1. La3RhSe2, (001) film, about 9 Å thick (on the ordered crystal's own axes), with S for the outermost Se: DFT-LDA WF 2.76 eV
2. rhombohedral SnCr2ZnO6 [R3]: DFT (r2SCAN) lattice parameter a 5.137 Å, lattice constant c 13.73 Å
3. orthorhombic Ga3Co5 [Cmmm]: DFT (r2SCAN) lattice parameter a 5.692 Å, unit-cell parameter b 8.074 Å, lattice constant c 4.031 Å
4. MoVSi, (10-10) slab, slab thickness of about 12 Å, surface indexed in the ordered cell: DFT (PBEsol) lattice parameter a 3.191 Å, unit-cell parameter b 6.627 Å, mean nearest-neighbour distance 2.451 Å, thickness excluding van der Waals radii 9.788 Å